- a Ga vacancy with added 2 H near the interface of Si3N4 on the polar faces of Al0.25Ga0.75N, 3.2 Å into the Al0.25Ga0.75N from interface 1, the metal face, (0001), of Al0.25Ga0.75N against Si3N4: HSE06 (remark: one site in one model; shallow levels aren't counted) lowest-energy charge state with the Fermi level at the Al0.25Ga0.75N valence band edge 2 e, q(EF = E_CBM), Al0.25Ga0.75N -1 e
- an N vacancy with added 2 F near the interface of SiO2 on the polar faces of Al0.25Ga0.75N, 1.3 Å into the Al0.25Ga0.75N from interface 1, the metal face, (0001), of Al0.25Ga0.75N against SiO2: HSE06 (remark: one site in one model; shallow levels aren't counted; includes a wider rearrangement of the stack; the defect moves or rebonds away from this site; its depth differs with its charge) lowest-energy charge state with the Fermi level at the Al0.25Ga0.75N valence band edge 1 e, q(EF = E_CBM), Al0.25Ga0.75N -1 e